Computed values

[transition-state theory on RPBE//r2SCAN+rVV10] Si(111) with one H on each top Si atom, etch step H2O2(g) → H2O (near the surface, with no covalent bond to it) + O (on its neighbour Si and the site's own Si), with the surface's Si-Si (the named bond) parted (the first reaction of H2O2 near the Si-Si back bond of (*Si)3SiH), 1.15 nm² cell (remark: r2SCAN+rVV10 missed its lab check on barriers; a structure isn't fully relaxed; another bond may react more easily): log10 of the rate in s⁻¹ at which a free site reacts over the barrier with the gas at 1 Torr, 25 °C = -17.5, log10 of the rate in s⁻¹ at which a free site reacts over the barrier with the gas at 1 Torr, 250 °C = -8.9, log10 of the rate in s⁻¹ at which a free site reacts over the barrier with the gas at 1 Torr, 600 °C = -4.1
[r2SCAN+rVV10] Re adatom on porous free-standing graphene lacking one six-atom ring, with 6 in-plane O atoms taking the place of the rim atoms (remark: this method missed its lab check): ETS for penetration vs. bulk Re = 8.01 eV, energy at the top of the pass-through path measured from the adatom state on the pristine monolayer = 0.21 eV